DFT results

At the rev-vdW-DF2 level, the vaporization of 1/2 W₂(O₂CCF₃)₄(s) as WC₄F₆O₄(g) (molecules joined by long bonds, space group P-1, 1 formula unit per primitive cell, hypothetical packing copied from the Mo analogue) (remark: this method missed its lab check on differences between like compounds) shows a zero-point energy change on sublimation of -8.1 kJ/mol. At the rev-vdW-DF2 level, solid Si4O4Cl8 (SMILES Cl[Si]1(Cl)O[Si](Cl)(Cl)O[Si](Cl)(Cl)O[Si](Cl)(Cl)O1) (P1̄ phase, molecular solid, 1 formula unit in each primitive cell) (remark: this method missed its lab check on differences between like compounds) shows a zero-point energy change on sublimation of -2.1 kJ/mol. At the rev-vdW-DF2 level, solid Cu(C7H10)(tfac) (C7H10 has SMILES C=C(C)C#CCC) (molecular crystal, space group P-1, 2 formula units per primitive cell) (remark: this method missed its lab check on differences between like compounds) shows a zero-point energy change on sublimation of -3.6 kJ/mol. At the rev-vdW-DF2 level, the formation of gas-phase W₄Cl₁₆S₄ from crystalline W₄Cl₁₆S₄ (2 formula units per primitive cell of the P21/c molecular crystal) (remark: this method missed its lab check on differences between like compounds) shows a zero-point energy change on sublimation of -4.5 kJ/mol.